| Crystal | System | Functional | Mean internuclear distance r of the bonds taking part in the stretch [Å] | Cartesian interatomic force constant along the bond [eV/Å²] |
|---|---|---|---|---|
| α-cristobalite SiO2(101) with 4.9 single silanols per nm² | band of the Si-O stretch of OH bonded to Hf and Si (one mode per cell) at the reacting site before the step O-Hf(OMe)3* + H2S → O-Hf(OMe)2(SH)* + MeOH (earlier: Hf(OMe)4 monomer binds at O-H and loses OMe as MeOH), 1.6 nm² cell | r2SCAN+rVV10 | 1.665 | 20.3 |